Calculated properties

At the TASK level, Ag at the Pt position in PtCs2H4 (space group P4_2/mnm) (1 out of 4) shows a net spin magnetisation per cell of 1.002 Bohr magnetons and a largest on-site spin moment of 0.221 Bohr magnetons. At the r2SCAN+D3(BJ)-ATM level, Al at the Hg position (site 3 of 3) in Hg3Cd3S5Te (space group P3m1) (1 out of 9) (remark: doubtful) shows a net spin magnetisation per cell of 0.333 Bohr magnetons and a largest on-site spin moment of 0.029 Bohr magnetons.